Computed values

## α-quartz SiO2(0001) with 9.7 F per nm², etch step (*O)SiF3 + H2O(g) → *OH + SiF3(OH)(g) (H2O breaking the last Si-O back bond; once the site has reacted with 1 HF), 1.44 nm² cell
r²SCAN+rVV10 results
remark: one edge is a state of the slab's back
E_HOMO (slab, before reaction, vs. vacuum): -9.24 eV
position of the slab's lowest empty level prior to reaction, with the vacuum level set to zero: -2.67 eV
highest occupied energy level of the slab relative to vacuum after the reaction step and removal of any gaseous product: -8.91 eV